Simulation summary

Q: What does r²SCAN give for magnesia (Fm-3m) (+2% uniaxial strain along [001])?
A: The density is 3.587 g/cm³, the mean distance to the nearest neighbour is 2.088 Å, the shortest distance from O to its first shell of neighbours is 2.088 Å, the longest distance from O to its first shell of neighbours is 2.139 Å and the mean transverse strain is -0.434 %.
In experiments on unstrained MgO (Fm-3m), the density is 3.58 g/cm³ (Irtran 5).

Q: What does HSE give for CsAuZnTeSe (C2/m)?
A: The density is 5.998 g/cm³, the mean distance to the nearest neighbour is 2.760 Å, the lattice constant a is 14.49 Å, the lattice constant b is 6.588 Å, the lattice constant c is 7.007 Å and the β of the conventional cell is 94.96 °.

Q: What does r²SCAN give for AsGeNa (P6_3mc)?
A: The density is 4.046 g/cm³, the mean distance to the nearest neighbour is 2.696 Å, the lattice constant a is 3.781 Å, the lattice constant c is 11.31 Å and the mean distance from the As site to its 3 nearest neighbours is 2.508 Å.

Q: What does HSE give for AlInO3 (P6_3/mmc)?
A: The density is 5.350 g/cm³, the mean distance to the nearest neighbour is 2.034 Å, the lattice constant a is 3.335 Å, the lattice constant c is 12.23 Å and the mean distance from the Al site to its 6 nearest neighbours is 2.107 Å.